First-principles data

| compound | case | method | remark | result |
|---|---|---|---|---|
| equilibrium [Ce(H2O)8]³⁺ + P2O7⁴⁻ ⇌ [Ce(P2O7)(H2O)6]⁻ + 2 H2O in aqueous solution | ligand, in any protonation state: pyrophosphate | ωB97M-V/C-PCM//B3LYP-D4 with no outer waters | the same calculation in ωB97M-V/SMD missed its lab check | log10 of the stability constant at 25 °C 51.4 |
| the aqueous equilibrium [Bi(CH3N5)(OH)(H2O)5]²⁺ + CH2N5⁻ ⇌ [Bi(CH3N5)2(OH)2(H2O)]⁺ + 3 H2O | ligand, in any protonation state: 5-aminotetrazolate | r²SCAN-D4/SMD//B3LYP-D4 with no outer waters | the same calculation in ωB97M-V/SMD missed its lab check; the method's mean absolute error on like measurements is 10.1 log units | log10 of the stability constant at 25 °C 9.1 |
| the aqueous equilibrium [Zn(H2O)6]²⁺ + C5H10NO2S⁻ ⇌ [Zn(C5H10NO2S)(H2O)3]⁺ + 3 H2O | ligand, in any protonation state: L-methioninate | ωB97M-V/SMD//B3LYP-D4 with 12 explicit outer waters | this method missed its lab check; the method's mean absolute error on like measurements is 2.5 log units | log10 of the stability constant at 25 °C 7.8; standard reaction Gibbs energy at 25 °C -44.4 kJ mol⁻¹ |
| the aqueous equilibrium [Sn(H2O)5]²⁺ + NH3 ⇌ [Sn(NH3)(H2O)4]²⁺ + H2O | - | DLPNO-CCSD(T)/CBS//B3LYP-D4 plus ωB97M-V/SMD solvation with no outer waters | the same calculation in ωB97M-V/SMD missed its lab check; the method's mean absolute error on like measurements is 9.5 log units | log10 of the stability constant at 25 °C 6.2 |
| the aqueous equilibrium [Mo(H2O)6]³⁺ + C2O4²⁻ ⇌ [Mo(C2O4)(H2O)4]⁺ + 2 H2O | ligand, in any protonation state: oxalate | r²SCAN-D4/SMD//B3LYP-D4 with 12 explicit outer waters | the same calculation in ωB97M-V/SMD missed its lab check; the method's mean absolute error on like measurements is 2.9 log units | log10 of the stability constant at 25 °C 12.5 |
| [Ga(H2O)6]³⁺(aq) + C8H4O4²⁻(aq) ⇌ [Ga(C8H4O4)(H2O)4]⁺(aq) + 2 H2O | ligand, in any protonation state: phthalate | ωB97M-V/C-PCM//B3LYP-D4 with no outer waters | the same calculation in ωB97M-V/SMD missed its lab check | log10 of the stability constant at 25 °C 34.5 |
| addition of one CH2N5⁻ ligand to [Sn(CH3N5)(OH)(H2O)2]⁺ in water to form neutral [Sn(CH2N5)(CH3N5)(OH)] with loss of 2 H2O | ligand, in any protonation state: 5-aminotetrazolate | PBE0-D3(BJ)/SMD//B3LYP-D4 with no outer waters | the same calculation in ωB97M-V/SMD missed its lab check; the method's mean absolute error on like measurements is 10.0 log units | log10 of the stability constant at 25 °C 6.7 |
| the aqueous equilibrium [Ce(C2O4)(H2O)6]²⁺ + C2O4²⁻ ⇌ [Ce(C2O4)2(H2O)5] + H2O | ligand, in any protonation state: oxalate | r²SCAN-D4/SMD//B3LYP-D4 with no outer waters | the same calculation in ωB97M-V/SMD missed its lab check; the method's mean absolute error on like measurements is 10.1 log units | log10 of the stability constant at 25 °C 20.6 |